RuAl (ruthenium aluminide) (Pm-3m), Ru-site Zr (ZrRu) | r²SCAN (remark: not checked against measurements; may not be converged with the cell's size) | defect formation energy relative to the lowest-energy Zr site at the Ru-rich limit where a native defect becomes spontaneous: 2.30 eV | defect formation energy relative to the lowest-energy Zr site at the Al-rich limit where a native defect becomes spontaneous: 0.40 eV | defect formation energy relative to the lowest-energy Zr site, with chemical potentials halfway between their extremes: 1.35 eV